| crystal | symmetry | system | theory | result |
|---|---|---|---|---|
| Co-Ni compound Co28Ni | I-43m, No. 217 | (100) face | DFT-r2SCAN | adsorption energy of whole H2S in r2SCAN -0.82 eV |
| rhodium selenide Rh2Se3 | Pbcn, No. 60 | - | r2SCAN+rVV10 | bulk modulus 140 GPa |
| iron titanium nitride FeTiN2 | Fd-3m, No. 227 | - | revTPSS | energy of formation -0.78 eV/atom |
| gadolinium palladium oxide Gd2Pd2O7 | Fd-3m, No. 227 | (110) face | DFT-r2SCAN | surface energy 1.61 J/m2 |
| Li2SrRuSi | Cmcm | - | DFT-r2SCAN | shear modulus 12 GPa; Young's modulus 32 GPa |
| manganese antimonide Mn3Sb | P63/mmc, No. 194 | - | DFT-r2SCAN | net moment 0.00 μB/atom |
| hafnium tin sulfide HfSnS3 | P21/m, No. 11 | - | HSE06+D3 | net moment 0.00 μB/atom |
| Sr3P2O | P4/mbm, No. 127 | - | DFT-r2SCAN | density 4.15 g/cm³; energy above competing phases 30 meV/atom; cohesive energy 4.30 eV/atom |